DFT results

formula, space group, case, functional, remark, result
F on O's site in amorphous In-Ga-Zn oxide (In:Ga:Zn = 1:4:1), -, "at an O site originally bonded to Ga at 1.82 Å, Ga at 1.83 Å, Zn at 2.02 Å, Fermi level at the conduction band minimum, against ½F2 and ½O2", DD-PBE0, a learned potential made the glass; not checked against measurements; one site in one model, formation energy at charge +1 0.66 eV
gas-phase reaction TaCl2(OH)3 → TaCl2(OH)2 + OH, -, -, ωB97M(2)//PBE0-D3(BJ), not checked against measurements, bond dissociation enthalpy (BDE) at 298 K 457.8 kJ mol⁻¹
5-layer stack of InSe in AbbA BccB AbbA BccB AbbA stacking, -, "sites labeled bottom to top, uppercase for anions and lowercase for cations", r²SCAN+rVV10, not checked against measurements, "difference in mean electrostatic potential at the atomic sites (layer 2 minus layer 1, counted from the bottom) 12.1 mV; upward e⁻ transfer (layer 1 → layer 2) 0.22 ×10¹² cm⁻²; difference in mean electrostatic potential at the atomic sites (layer 3 minus layer 2, counted from the bottom) 3.8 mV; upward e⁻ transfer (layer 2 → layer 3) -0.37 ×10¹² cm⁻²; difference in mean electrostatic potential at the atomic sites (layer 4 minus layer 3, counted from the bottom) -3.8 mV; upward e⁻ transfer (layer 3 → layer 4) 0.37 ×10¹² cm⁻²"
amorphous In-Ga-Zn oxide (In:Ga:Zn = 1:3:6), -, "O atom (bonded to 1 In, 1 Ga and 2 Zn at 2.01 to 2.21 Å), defect-free, quenched sample 4", r2SCAN, such values missed their lab check; a learned potential made the glass, nuclear quadrupole coupling constant C_Q of ¹⁷O -2.26 MHz; η (EFG) 0.76
monoclinic hafnium oxide, No. 14, "Nb_Hf, N↑ − N↓ equivalent to 1 μB at q = 0 and 2 μB at q = -1", DD-r²SCAN, "such barriers missed their lab check, and real ones can be far lower", "classical electron capture barrier at charge 0 from the configuration coordinate diagram 0.17 eV; ΔEb for e⁻ capture (Marcus), initial charge state 0 0.15 eV"
gas-phase dissociation Mn(allyl)2⁺ (rearranged) → Mn(allyl)⁺ + allyl, -, -, ωB97M-V//ωB97X-D3(BJ), not checked against measurements, energy of dissociation at 0 K 2.90 eV
beta-gallium oxide, -, "Au_Ga, 4i site, CN = 6 (O), mean d = 2.00 Å", HSE06, -, emission bandwidth at 300 K for electron capture by a center of charge +1 0.72 eV
GaN(0001) with an overlayer of Al₂O₃, -, O atom (bonded to 3 Al at 1.79 to 2.17 Å; 5.1 Å from the defect's centre; 4.7 Å into the amorphous Al2O3 from the interface at the N face (000-1) of GaN) at an O vacancy (charge 0; 4.8 Å into the amorphous Al2O3 from the interface at the Ga face (0001) of GaN) in a stack, r²SCAN ΔSCF on HSE06 geometries, atoms' shifts narrowly missed their lab check; one small model of the interface; the glass has partly ordered, O 1s chemical shift from the average binding energy in the bulk-like region of the amorphous Al₂O₃ in the absence of the defect -0.91 eV